With TASK on r²SCAN geometries, we obtain for heavily tungsten-doped β-Ga$_2$O$_3$ (C2/m) with dopants occupying 4.17% of the gallium sites (1.6×10²¹ atoms/cm³) (periodically repeated neutral dopants, site with 6 O neighbors and point symmetry m, r2SCAN lattice constants of the pristine host, no SOC) (remark: not checked against measurements) a calculated mean energy of the lowest majority-spin W d level in the gap (above the valence band edge) of 3.44 eV, a calculated bottom of the lowest majority-spin W d level in the gap (above the valence band edge) of 3.39 eV, a calculated top of the lowest majority-spin W d level in the gap (above the valence band edge) of 3.47 eV, a filling of the lowest majority-spin W d level in the gap of 100 % and a share on W of the lowest majority-spin W d level in the gap of 81 %.